Computed values

r²SCAN predicts that the (01-12) rhombohedral SrZr₄As₆O₂₄ surface (R-3, #148) (As termination above O, from the bulk band edges) has an E_vac − E_CBM of 2.5 eV.

r²SCAN gives the (110) C-type Ho₂O₃ surface (Ho termination above Ho₃O₆, from the bulk band edges) (remark: 4f levels left out) an E_vac − E_CBM of 0.7 eV.

HSE06 predicts that the (101) orthorhombic BiSbS₃ surface (Pnma, #62) (S termination above S, from the bulk band edges) has an E_vac − E_CBM of 4.8 eV.

r²SCAN+rVV10 predicts that the (10-1) face of monoclinic Ba₂VS₄ (barium vanadium sulfide) (P2₁/m, #11) (Ba termination above S, from the bulk band edges) has an E_vac − E_CBM of 2.8 eV.